Task: estimate the DFT (PBEsol) result for a random distribution of W on the Ti sublattice of orthorhombic TiSi2 (Fddd, orthorhombic) (11.9 per 100 lattice sites, or 36% of the Ti sites).
Answer: typical dNN(W–W) 3.19 Å, typical interatomic distance from tungsten to the closest titanium atom 3.16 Å, typical interatomic distance from tungsten to the closest silicon atom 2.54 Å, typical dNN(Ti–Ti) 3.15 Å, typical interatomic distance from titanium to the closest silicon atom 2.52 Å and typical dNN(Si–Si) 2.49 Å

Task: estimate the r2SCAN on r2SCAN+rVV10 geometries result for a free-standing (-111) slab of monoclinic (P21/c) Hf0.5Zr0.5O2 with 6 cation layers (Hf and Zr in alternate planes, 2×1 cell, bare, doped with 2 Y for Hf and 1 O vacancy per 88 Å² cell, dopants in the second cation layer) (remark: not checked against measurements; includes a move of the O vacancy to the surface).
Answer: solution energy relative to bixbyite Y2O3 and monoclinic HfO2 0.483 eV per Y and change in vacuum-level offset upon doping (face nearer the dopants minus far face) -0.32 eV

Q: What does RPBE give for a single tin adatom on a bare TiC(100) surface (unreacted with the surface) (remark: the same calculation in r2SCAN+rVV10 missed its lab check)?
A: The energy gain on adsorption of an isolated atom, E(slab) + E(free atom) − E(adatom/slab) is 2.16 eV.

Q: What does DFT-LDA give for polar orthorhombic (Pca21) Hf0.5Zr0.5O2 with La on 6.25% of the cation sites, compensating vacancies on 1.56% of the O sites and uncompensated vacancies on 3.12% of the O sites (stress-free, one quasi-random Hf15Zr15La2O61 cell, uniform polarization reversal with oxygen crossing the cation planes, through Pbcm) (remark: not checked against measurements)?
A: The switching barrier Eb is 119.5 meV per formula unit, the total energy change on polarization reversal with the dopant configuration frozen is 9.2 meV per formula unit and the ½ΔP on switching, c-axis component is 63.2 μC/cm2.

Task: estimate the r2SCAN meta-GGA result for S at the coincidence-site interface formed by Ru(0001) and WC-structure TaN(0001) with N termination (most stable site, one solute atom per 1.01 nm², matched at 16:13 surface cells, rotated by 13.9°, TaN strained by 2.2% and 2.2%) (remark: an idealized interface, with no sites tried inside the TaN).
Answer: smallest S-Ru spacing around the S solute 2.25 Å, smallest S-N spacing around the S solute 2.79 Å, Bader charge of the S solute -0.44 e and site volume of the S solute from Voronoi tessellation 13.4 Å3

Q: What does DFT (PBEsol) give for the band of the symmetric C-H stretch of CH3 bonded to C (2 modes per cell) at the reacting site after the step O-AlMe(OiPr)* + H2O → O-Al(OH)(OiPr)* + CH4 (earlier: AlMe2(OiPr) monomer binds at O-H and loses Me as CH4) on amorphous InGaZnO4 with 6.9 OH per nm² (1.2 nm² cell) (remark: not checked against measurements; one small patch, and a learned potential made the glass; the product may have lower forms; rough, from few k-points)?
A: The infrared intensity per cell, sum of the two in-plane polarizations is 17 km/mol.

Task: estimate the r2SCAN meta-GGA result for B at an interstitial site in CuAu-ordered AlGaAs2 (an ordered alloy) (remark: the spin is unsure; a lower state may be missing).
Answer: unpaired electron number in the q = +1 state 0.0, unpaired electron number in the q = 0 state 1, unpaired electron number in the q = -1 state 0.0 and local magnetic moment on the B atom in charge state 0, within its PAW sphere 0.19 μ_B

Task: estimate the PBEsol ΔSCF on r2SCAN+rVV10 geometries result for a C atom (in C9H24HfN3; bonded to 3 H and C; one of 3 alike) of the adsorbed product of the step O-H* + Hf(NEtMe)4 → O-Hf(NEtMe)3* + HNEtMe on hydroxylated α-Al2O3(0001) (5.1 terminal OH/nm², 5.1 bridging OH/nm²) (coverage 0.73 per nm²) (remark: its lab check passed, but had no case like this; the product may have lower forms).
Answer: C 1s binding energy (referenced to the vacuum level of the adsorbate-free surface, calibrated to one measured line) 289.64 eV

Q: What does harmonic transition-state theory on optB88-vdW//rev-vdW-DF2 give for the reaction Ni(CH2CHCH2)2* → Ni(CH2CHCH2)* + CH2CHCH2* on Ni-terminated δ-Ni2Si(100) (axes b < a < c) precovered with 4.8 I per nm² (1.05 nm² cell) (remark: the same calculation in rev-vdW-DF2 missed its lab check on clean surfaces' barriers; close to its periodic image, so may depend on the cell's size; the layer rearranges into a higher form than its reference, and a lower one may exist; may be too fast, as any rise to the separated fragments isn't counted)?
A: The 200 °C forward rate constant, log10(k/s⁻¹) is 6.5, the 300 °C forward rate constant, log10(k/s⁻¹) is 7.4 and the 400 °C forward rate constant, log10(k/s⁻¹) is 8.1.

Task: estimate the r2SCAN meta-GGA result for Ni_i in amorphous As2Se3 (charge +3, Fermi level at mid-gap, mean over cells' lowest sites) (remark: not checked against measurements; a learned potential made the glass; charge or spin leaves the guest in some cells; the guest binds to a flaw of the glass in some cells).
Answer: E_sol (ref. bulk Ni) 1.66 eV and solution energy referenced to the isolated Ni atom -2.93 eV

Q: What does r2SCAN with half a core hole give for an O atom (neighbours Ga at 1.97 Å (which has 4 O), In at 2.17 Å (5 O), In at 2.22 Å (6 O), In at 2.24 Å (5 O); 2.65 Å from the defect) at an O vacancy (charge 0; the missing O was bonded to 4 In; nearest metals In at 1.8 Å, In at 1.9 Å, In at 2.4 Å, In at 2.5 Å and Ga at 3.5 Å) in amorphous oxide of In and Ga in the atomic ratio 2:1 (remark: such values missed their lab check; a learned potential made the glass)?
A: The ΔE_onset (O K-edge XAS, relative to the same atom without the defect) is -0.29 eV and the shift of the intensity-weighted mean energy of the O K-edge absorption vs. the same atom with the defect absent is -0.30 eV.

Task: estimate the DFT (PBEsol) result for Mn substituting for Ni at the Σ5 (210)[001] symmetric tilt grain boundary in fluorite NiSi2 (one solute atom per 1.30 nm²) (remark: not checked against measurements; the cut leaves faces that lie above the crystal's plain ones).
Answer: solute-induced change in the work of separation per solute atom in the Rice-Wang model, lowest-energy site on either fracture surface (negative = embrittling) 1.38 eV

Q: What does PBEsol ΔSCF on r2SCAN+rVV10 geometries give for a C atom (in C9H17N2Zr; bonded to H, 2 C and Zr; one of 5 alike) of reacted ZrCp(NMe2)3 (split into C9H17N2Zr (on Al and N) and C2H6N (on Al)) on bare AlN(10-10) (coverage 0.59 per nm²) (remark: its lab check passed, but had no case like this; other products may be lower)?
A: The C 1s binding energy (referenced to the vacuum level of the adsorbate-free surface, calibrated to one measured line) is 290.20 eV.

Task: estimate the r2SCAN meta-GGA result for an In atom (bonded to 5 O; 3.14 Å from the defect) at interstitial H (charge +1; as a hydroxyl; nearest metals In at 2.7 Å, In at 2.7 Å, In at 2.9 Å, Zn at 3.1 Å and In at 3.1 Å) in amorphous indium gallium zinc oxide with an atomic ratio of In:Ga:Zn = 10:1:1 (remark: such values missed their lab check, which had only other elements; a learned potential made the glass).
Answer: ¹¹⁵In quadrupolar coupling constant C_Q 153 MHz and electric-field-gradient (EFG) asymmetry η 0.24

Q: What does PBEsol on HSE06 geometries give for the complex formed by Mo incorporated on the In sublattice and Ga incorporated on the In sublattice in bixbyite In2O3 (Ia-3, cubic) (charge +1, spin 1, on the In site with 6 O at a mean 2.18 Å and the In site with 6 O at a mean 2.19 Å, about C1 symmetry, nucleus: In with 6 O at 2.13 to 2.26 Å, 3.38 Å from the atom with the most spin) (remark: not a gapped ground state in this method)?
A: The ¹¹⁵In nuclear quadrupole coupling constant is 127 MHz and the integrated spin magnetization in the atom's Voronoi volume is 0.012 electrons.

Task: estimate the RPBE on r2SCAN geometries result for Cr on Ti's site at the top of the slip by 1/3[-12-10] on (10-10) in Ti (P63/mmc) (remark: not checked against measurements).
Answer: segregation energy at the site closest to the fault plane (negative = bound) -0.072 eV

Task: estimate the HSE06 ΔSCF on r2SCAN+rVV10 geometries result for a C atom (bonded to 3 H and Si; one of 3 alike) of intact adsorbed SiMe3F on hydroxylated monoclinic HfO2(-111), with 2.3 terminal OH and 2.3 bridging OH per nm² (coverage 0.76 per nm²) (remark: not checked against measurements; at best metastable, as a reacted form is lower).
Answer: core-level C 1s binding-energy shift (relative to C bonded to 3 H and Si in gaseous SiMe3F) -0.08 eV

Q: What does HSE06 hybrid DFT give for N at an interstitial site in α-GeSe (Pnma, orthorhombic) (remark: a lower state may be missing; this method missed its lab check)?
A: The (+/-) defect level above the top of the valence band is 0.22 eV.

Q: What does PBEsol on HSE06 geometries give for the complex formed by Ga incorporated on the Si sublattice and Cl incorporated on the C sublattice in 4H-SiC (4H polytype, charge +1, spin 1/2, on the hexagonal site of C and the hexagonal site of Si, about Cs symmetry, nucleus: Cl with 3 Si at 2.22 to 2.47 Å and 1 Ga at 2.36 Å, part of the defect, 2.47 Å from the atom with the most spin) (remark: the isotropic part lacks core polarization; in a test radical the isotropic part was over 25% off the all-electron value)?
A: The a_iso(³⁵Cl) is 76.2 MHz and the ³⁵Cl dipolar hyperfine constant T (A∥ = a_iso + 2T) is 1.79 MHz.

Q: What does ωB97M-V/SMD//B3LYP-D4 give for Si-Cl bond scission by HF in the halogen-etched Si model cluster Si(SiH3)3-Cl in water (1 further explicit water, etchant at 1 mol/L, associative path) (remark: this method missed its lab check; no saddle was found, so a constrained structure stands in for it; in ωB97M-V/SMD it lies below a neighboring minimum, so is no barrier from that side)?
A: The G(TS2) − G(separated reactants) for the Si–Cl bond-breaking step at 25 °C is 41.8 kJ/mol.

Task: estimate the harmonic transition-state theory on RPBE//rev-vdW-DF2 result for the bond-breaking step CH3CH2OH* → CH3CH2O* + hydrogen adatom on molybdenum (110) with a preadsorbed PF3 density of 3.6 nm⁻² (1.12 nm² cell) (remark: any barrier to entering the layer is left out).
Answer: log10(reaction probability per collision from the gas) at 300 °C, site blocking by the layer ignored -3.5

Q: What does LAK with a full core hole on r2SCAN geometries give for an O atom (neighbours Ga at 1.87 Å (which has 4 O), Zn at 2.13 Å (5 O), Ga at 2.19 Å (5 O), In at 2.26 Å (6 O); 2.6 Å from the defect) at an O vacancy (charge +2; the missing O was bonded to 1 In and 2 Ga; nearest metals In at 2.2 Å, Ga at 2.4 Å, Ga at 2.8 Å, Ga at 2.9 Å and Zn at 3.0 Å) in amorphous indium gallium zinc oxide with an atomic ratio of In:Ga:Zn = 1:3:2 (1 eV broadening, energy scale calibrated to ZnO's measured peak) (remark: such values missed their lab check; a learned potential made the glass)?
A: The rising-edge energy at 0.25 Mb in the O K-edge absorption spectrum is 531.83 eV, the O K-edge XAS intensity-weighted average energy (IWAE, 528–548 eV) is 538.75 eV, the energy position of peak 1 of 4 in the O K-edge X-ray absorption near-edge structure is 533.2 eV, the E_peak (O K-edge XAS, 2nd of 4 peaks) is 537.2 eV, the position of the 3rd of 4 oxygen K-edge X-ray absorption peaks is 540.4 eV and the energy of the 4th of 4 peaks in the oxygen K-edge X-ray absorption spectrum is 543.1 eV.

Q: What does optB88-vdW//rev-vdW-DF2 give for the reaction SiH2* → SiH* + H* on Pt(111) (remark: not checked against measurements)?
A: The ΔE of reaction with adsorbates at infinite separation is -0.76 eV.

Task: estimate the LAK on r2SCAN geometries result for an O atom (bonded to 3 In; 2.98 Å from the defect) at an O vacancy holding two H (charge +2; as one H on metal and a hydroxyl; the missing O was bonded to 2 In and 2 Zn; nearest metals Zn at 1.9 Å, In at 2.4 Å, Zn at 2.7 Å, In at 2.7 Å and Zn at 3.1 Å) in amorphous oxide of In and Zn in the atomic ratio 1:2 (remark: such values missed their lab check; a learned potential made the glass).
Answer: ¹⁷O quadrupolar coupling constant C_Q 4.27 MHz

Task: estimate the r2SCAN meta-GGA result for the complex formed by interstitial C and substitutional As in cubic C (Fd-3m, cubic) (charge -1, Cs symmetry, local vibrational mode: the 3rd highest of 5 found about its light atoms, mostly of atoms other than the defect's C) (remark: the defect has a further local mode, which wasn't calculated).
Answer: fraction of the mode's kinetic energy on one C atom 1.33 Å from the defect C atom 0.31, normalized kinetic energy distribution (KED) weight of the C atom contributing most to the mode out of 4 nearby 0.15, modal KE fraction (nearby C, 2nd highest value of 4) 0.14, fraction of the mode's kinetic energy on one C atom 1.38 Å from the defect C atom 0.12, fractional contribution of a nearby carbon atom to the kinetic energy of the mode (3rd highest of 4 such contributions) 0.06 and fractional contribution of a nearby carbon atom to the kinetic energy of the mode (4th highest of 4 such contributions) 0.04

Task: estimate the RPBE//r2SCAN+rVV10 result for the reaction In* + 3 F* + 2 CF3COOH(g) → In vacancy + InF(CF3COO)2(g) + 2 HF(g) at a top In atom (originally bonded to 6 F) on InF3(01-12) (1.17 nm² cell) (remark: r2SCAN+rVV10 missed its lab check on which materials etch).
Answer: overall energy of reaction per atom etched 2.77 eV

Q: What does r2SCAN-D4/SMD//B3LYP-D4 with no outer waters give for the aqueous conversion of [Ir(C6H5N3)(OH)(H2O)4]²⁺ (octahedral, singlet, ligand bound by 1 ring N, protonated at ring N) to [Ir(C6H4N3)(H2O)5]²⁺ (octahedral, singlet, ligand bound by 1 ring N) (balanced by liquid water; ligand, in any protonation state: benzotriazole) (remark: not checked against measurements)?
A: The standard Gibbs free energy change at 25 °C is 8.6 kJ/mol.

Task: estimate the r2SCAN meta-GGA result for a Zn atom (neighbours O at 1.85, 1.86 and 1.94 Å; H at 1.75 Å; nearest metal In at 3.08 Å; 1.75 Å from the defect) at interstitial H (charge 0; as H on metal; nearest metals Zn at 1.8 Å, In at 2.2 Å, In at 2.8 Å, In at 3.0 Å and Zn at 3.1 Å) in amorphous In-Zn oxide (In:Zn = 5:1) (remark: a learned potential made the glass; the structure isn't a minimum in HSE06; this form is never the stable one in HSE06).
Answer: s-channel spin population in the atom's projector augmented-wave sphere -0.013 electrons, p-electron spin moment of the atom within its PAW sphere 0.007 electrons and nd↑ − nd↓ in the atom's PAW sphere 0.077 electrons

Q: What does DFT (PBEsol) give for Si self-diffusion along the Σ19 (331)[1-10] symmetric tilt grain boundary in diamond-cubic Si (charge 0) (remark: not checked against measurements; a filled level lies in the conduction band, so the defect's own charge may not be the cell's)?
A: The migration energy of the Si self-interstitial atom (SIA) in the [1-10] direction is 0.23 eV.

Task: estimate the HSE06 on r2SCAN geometries result for an O atom (bonded to 4 In; to 3 In without the defect; 3.79 Å from the defect) at interstitial H (charge +1; as a hydroxyl; nearest metals Zn at 2.3 Å, Ga at 2.5 Å, In at 2.6 Å, In at 3.4 Å and In at 3.4 Å) in amorphous indium gallium zinc oxide with an atomic ratio of In:Ga:Zn = 4:1:1 (remark: such values missed their lab check; a learned potential made the glass; includes a lasting rearrangement of the glass).
Answer: ¹⁷O quadrupolar coupling constant C_Q 1.94 MHz

Q: What does r2SCAN+rVV10 give for the reaction Zn(C2H5)2(g) → ZnC2H5* + C2H5* (dissociative adsorption) at the two atoms of one dimer (bare As and bare As) on clean GaAs(001) β2(2×4) (the dimer is a top one, 2.55 nm² cell) (remark: not checked against measurements)?
A: The adsorption energy of the reactant before it reacts (negative values mean binding) is -0.72 eV and the energy of reaction, from isolated reactants to product is -1.38 eV.

Q: What does HSE06-D3(BJ)//r2SCAN+rVV10 give for the etch step (*Ge)GeF3 + Br(g) → *Ge• + GeBrF3(g) (Br• breaking the last Ge-Ge back bond; once the site has reacted with 2 F2) on F-terminated Ge(100)-(2×1), one F per dimer atom (1.28 nm² cell) (remark: not checked against measurements; other bonds change too; without the halogen atom's spin-orbit coupling)?
A: The energy change of reaction, separated reactants to products after desorption is -1.09 eV and the ΔE_rxn (separated reactants → adsorbed products, before desorption) is -1.73 eV.